First-principles data

Formula; Symmetry; Case; measured; Functional; Result
Ti5Nb; Pmmm; ε_biax = -2.4% in the (010) plane; -; GGA-PBE; "lattice constant a 2.878 Å; lattice constant b 4.155 Å; lattice constant c 8.742 Å; density 5.277 g/cm³; mean distance to the nearest neighbour 2.877 Å; shortest distance from Ti to its first shell of neighbours 2.876 Å"
KNaO; F-43m; at 15 GPa; -; GGA-PBE; "lattice constant a 5.609 Å; density 2.940 g/cm³; mean distance to the nearest neighbour 2.429 Å; shortest distance from Na to its first shell of neighbours 2.429 Å; longest distance from Na to its first shell of neighbours 2.429 Å; change in volume -22.50 %"
KAgNiO2; Cccm; -; -; PBE+U; "lattice constant a 9.258 Å; lattice constant b 10.06 Å; lattice constant c 6.865 Å"
lanthanum aluminum oxide; Imma; ε_biax = -1% in the (001) plane; unstrained LaAlO3 (pseudocubic perovskite, R-3c): density = 6.51 g/cm³ (single crystal, 298 K); GGA-PBEsol; "lattice constant a 5.291 Å; lattice constant b 7.472 Å; lattice constant c 5.399 Å; density 6.654 g/cm³; mean distance to the nearest neighbour 2.005 Å; shortest distance from La to its first shell of neighbours 2.461 Å"
Na3Li2CrO4; Pmn21; -; -; PBE+U; "lattice constant a 8.270 Å; lattice constant b 5.783 Å; lattice constant c 5.099 Å"
ordered ZrAs1.25P0.75; Pm; -; -; DFT-LDA; "lattice constant a 6.614 Å; lattice constant b 3.583 Å; lattice constant c 8.881 Å; density 6.568 g/cm³; mean distance to the nearest neighbour 2.644 Å; β of the conventional cell 90.28 °"
SiGe; P3m1; -0.5% uniaxial strain along [1-100]; -; GGA-PBE; "lattice constant a 3.949 Å; lattice constant c 12.99 Å; density 3.802 g/cm³; mean distance to the nearest neighbour 2.405 Å; shortest distance from Si to its first shell of neighbours 2.357 Å; longest distance from Si to its first shell of neighbours 2.445 Å"
ordered Cd0.2Zn0.8S; P3m1; -; -; r²SCAN; "lattice constant a 3.862 Å; lattice constant c 31.98 Å; density 4.295 g/cm³; mean distance to the nearest neighbour 2.349 Å; shortest distance from S to its first shell of neighbours 2.322 Å; longest distance from S to its first shell of neighbours 2.531 Å"